[harmonic transition-state theory on r2SCAN+rVV10//rev-vdW-DF2] the reaction MoCl4* + AlH2* → AlH2Cl* + MoCl3* on Mo(110) (remark: the same calculation in rev-vdW-DF2 missed its lab check on barriers; only an estimate, as no saddle converged): log10 of the forward rate constant in s⁻¹ (200 °C, per site at unit coverages) = 3.4, log10 of the forward rate constant in s⁻¹ (300 °C, per site at unit coverages) = 4.8, log10 of the forward rate constant in s⁻¹ (400 °C, per site at unit coverages) = 5.8, log10 of the backward rate constant in s⁻¹ (300 °C, per site at unit coverages) = 8.9
[r2SCAN+rVV10//rev-vdW-DF2] solid Ti(C6H6NO)2(NMe2)2 (C6H6NO has SMILES Cc1cccc([O-])n1), molecular crystal, space group P-1, 2 formula units per primitive cell (remark: the same calculation in rev-vdW-DF2 missed its lab check on differences between like compounds): static sublimation energy (no vibrations) = 135.4 kJ/mol, sublimation enthalpy at 298 K (estimated as the static energy minus 2RT) = 130.4 kJ/mol
[rev-vdW-DF2] the reaction B2* → 2 B* on Si-terminated MnP-type RhSi(011) (axes b < a < c) (remark: this method missed its lab check; the saddle has no imaginary mode on a rigid slab): activation barrier from the adsorbed reactant = 1.30 eV
[HSE06 on r2SCAN geometries] amorphous InGaZnO4 (cooled at 270 K/ps), Ga atom (bonded to 4 O; to 5 O without the defect; 2.10 Å from the defect) at an O vacancy (charge +2; the missing O was bonded to 1 In and 2 Ga; nearest metals Ga at 2.1 Å, In at 2.2 Å, Ga at 2.4 Å, Zn at 3.0 Å and Ga at 3.0 Å) (remark: such values missed their lab check; a learned potential made the glass; includes a lasting rearrangement of the glass): quadrupole coupling C_Q of ⁷¹Ga = -17.8 MHz
[r²SCAN] V_N near the Al₂O₃/GaN(0001) interface, 4.1 Å into the GaN from interface 1, the Ga face, (0001), of GaN against Al2O3, total charge +2, reaction: H in the N vacancy → the vacancy + H on a nearby anion (remark: one path at one site in one model; the products have a lower arrangement; only H's modes are counted; not checked against measurements): zero-point correction to the forward barrier (with hydrogen) = 0.000 eV, zero-point correction to the forward barrier (with deuterium) = 0.000 eV, zero-point correction to the reverse barrier (with hydrogen) = -0.163 eV, zero-point correction to the reverse barrier (with deuterium) = -0.115 eV, zero-point correction to the reaction energy (with hydrogen) = 0.163 eV, zero-point correction to the reaction energy (with deuterium) = 0.115 eV
[RPBE//rev-vdW-DF2] Hf1 Si1 (011) in Pnma, outer planes as cut: Hf2/Si2/Si2/Hf2 at depths of 0.0/0.8/1.5/2.3 Å, axes: 6.9 × 3.8 × 5.2 Å (remark: not checked against measurements): surface energy = 1.98 J/m²
[transition-state theory on RPBE//r2SCAN+rVV10] hydrogen-passivated Si(100)-2×1 surface with one hydrogen atom on each dimer atom, etch step (*Si)2(*SiH)SnH + HCl(g) → (*Si)2SnHCl + *SiH2 (HCl breaking the Sn-Si dimer bond; Sn in place of the reacting Si atom), lateral cell size: 1.18 nm² (remark: r2SCAN+rVV10 missed its lab check on barriers): log10 of the rate of crossing the barrier in s⁻¹ (from the gas at 1 Torr, per free site, 25 °C) = -20.0, log10 of the rate of crossing the barrier in s⁻¹ (from the gas at 1 Torr, per free site, 250 °C) = -10.0, log10 of the rate of crossing the barrier in s⁻¹ (from the gas at 1 Torr, per free site, 600 °C) = -4.5
[r2SCAN-D4//ωB97X-D3(BJ)] gas-phase dissociative electron attachment e⁻ + ZrCl3(NMe2) → ZrCl3 + NMe2⁻ (remark: not checked against measurements): thermochemical threshold energy at 0 K = 3.29 eV
[r2SCAN-D4//ωB97X-D3(BJ)] gaseous CoCp(CO), name: carbonyl(cyclopentadienyl)cobalt (remark: not checked against measurements; the double hybrid and the other functionals disagree): vertical electron affinity = 0.64 eV
[ωB97X-D3(BJ)] gaseous PbF2, name: lead difluoride: Hirshfeld charge on the Pb atom = 0.73 e, Hirshfeld charge on each F atom = -0.36 e
[a collision-limit estimate on PBE0-D3(BJ)] the gas-phase reaction GeH3Me → GeH2Me + H (remark: not checked against measurements): log10 of an upper bound on the high-pressure rate constant in s⁻¹ (200 °C) = -20.5, log10 of an upper bound on the high-pressure rate constant in s⁻¹ (300 °C) = -13.9, log10 of an upper bound on the high-pressure rate constant in s⁻¹ (400 °C) = -9.2
[harmonic transition-state theory on optB88-vdW//rev-vdW-DF2] reaction Si₂H₆* + Cl* → SiH₃SiH₂* + HCl* on the Cu(111) surface (remark: the same calculation in rev-vdW-DF2 missed its lab check on barriers; an adsorbate has partly split): log10 of the forward rate constant in s⁻¹ (200 °C, per site at unit coverages) = 1.7, log10 of the forward rate constant in s⁻¹ (300 °C, per site at unit coverages) = 3.7, log10 of the forward rate constant in s⁻¹ (400 °C, per site at unit coverages) = 5.1